Computed values

* Nb2MoVS8 (Pm): DFT (PBEsol) volume 17.4 Å³ per atom
* thiospinel CoNi2S4 (Fd-3m), -1% biaxial strain in the (100) plane: DFT (PBE) density of states within about 0.4 eV of the Fermi level 0.546 states/eV per atom, energy relative to the unstrained cell 1.877 meV/atom, mean in-plane stress, positive in tension -1.967 GPa
* BaCO3 (C2/m): PBE+D3 calculated band gap 4.40 eV
* NiCdCuAl (F-43m, #216), fixed NiPtCuAl cell: DFT (PBE) net magnetic moment 0.00 μB per atom
* FeSe, 2D sheet, strained +3% along both in-plane axes: DFT (PBE) (remark: doubtful) density of states within about 0.2 eV of the Fermi level 0.613 states/eV per atom, energy relative to the unstrained cell 13.29 meV/atom, mean in-plane stress, positive in tension 2.165 N/m
* CaMgZnN2 (P2/c): MACE-MPA-0 (machine-learned potential) shear modulus (Hill average) 69.47 GPa, Young's modulus (Hill average) 172.5 GPa, Poisson's ratio (Hill average) 0.241, longitudinal speed of sound in a polycrystal 7.091 km/s, transverse speed of sound in a polycrystal 4.140 km/s, elastic Debye temperature 582.5 K
* Cs4SnGeBr12 (R-3m), +2.25% shear strain between [1-100] and [0001]: HSE06@PBE calculated band gap 2.01 eV
* W2CrTeO12 (Imm2): DFT (PBEsol) volume 13.3 Å³ per atom